{"formula": "HF on the (100) surface of rhodium", "xc": "rev-vdW-DF2", "F-H bond length within the adsorbate [Å]": 0.95}